First-principles data

[PET-OMAD-S (machine-learned potential)] Hg8SSe7 [P3m1]: formation energy = -0.2 eV per atom
[GGA-PBEsol] Zr3Ir2PdAl3 [P-62m]: formation energy = -0.9 eV per atom
[HSE] CrMoRu [Imma]: formation energy = 0.6 eV per atom
[r²SCAN] MgHgS2 [C2/m]: formation energy = -0.9 eV per atom
[GGA-PBEsol] KScTe2 [P-3m1]: formation energy = -1.2 eV per atom
[PBEsol+D3] CaAu2O4 [I41/a] (remark: doubtful: it includes the strain energy of another functional's geometry): formation energy = -1.3 eV per atom
[r²SCAN-L] Pt3Si2 [Cmcm] (remark: doubtful: it includes the strain energy of another functional's geometry): formation energy = -0.5 eV per atom
[PET-OMat-S (machine-learned potential)] BeCdSe2 [Pmn2_1]: formation energy = -0.7 eV per atom
[HSE] Mg4GeSe2S3 [Cm]: formation energy = -1.2 eV per atom
[HSE] MgScWO4 [Imma]: formation energy = -2.5 eV per atom
[rVV10] PtNiTe4 [P2/m]: formation energy = -0.3 eV per atom
[MACE-MPA-0+D3(BJ) (machine-learned potential)] BaCaZnAs2 [Cmc2_1]: formation energy = -1.0 eV per atom
[GGA-PBEsol] HfAgNiCu [Pmmm]: formation energy = 0.0 eV per atom
[HSE06+D3(BJ)] TlGaSSe [P6_3mc]: formation energy = -0.4 eV per atom
[AM05] TiO [P-6m2] (remark: doubtful: it includes the strain energy of another functional's geometry): formation energy = -2.5 eV per atom [measured: TiO (cubic, Fm-3m): formation enthalpy = -2.693 eV/atom (298 K)]
[optB86b-vdW] Ti3NbNi2 [P4/mmm] (remark: doubtful: it includes the strain energy of another functional's geometry): formation energy = -0.2 eV per atom
[r²SCAN] NbWB2 [Pmc2_1]: formation energy = -0.6 eV per atom
[SevenNet-l3i5 (machine-learned potential)] Ag4Al [Immm]: formation energy = 0.0 eV per atom
[r²SCAN] CsRbCaBrI3 [Imm2]: formation energy = -2.0 eV per atom
[PET-OMAD-S (machine-learned potential)] Ga5As4Sb [R3m]: formation energy = -0.3 eV per atom
[GGA-PBEsol] Fe2Co3Ge [P-3m1]: formation energy = -0.1 eV per atom
[OFR2] Sr2CuGe [R3m]: formation energy = -0.4 eV per atom
[GGA-PBEsol] InGa3N3Sb [P3m1]: formation energy = -0.1 eV per atom
[LDA] marcasite-type RuN2 (remark: doubtful: it includes the strain energy of another functional's geometry): formation energy = -0.1 eV per atom
[r²SCAN+SOC] BaMgAg2Al2 [P-3m1]: formation energy = -0.2 eV per atom
[SOGGA11] Cu5Si [P-62m]: formation energy = 0.0 eV per atom
[r²SCAN+D3(BJ)] MgSc2SiN4 [I-42m]: formation energy = -1.6 eV per atom
[r²SCAN] NiPtCuAl [Pmmm]: formation energy = -0.6 eV per atom
[r²SCAN] La4N2O3 [C2/m]: formation energy = -2.6 eV per atom
[PET-OMat-S (machine-learned potential)] ZnSb2 [Pna2_1]: formation energy = 0.0 eV per atom
[LDA] MgPd2Ga [P4/mmm]: formation energy = -0.7 eV per atom
[SCAN] CsNa2As [Fm-3m]: formation energy = -0.4 eV per atom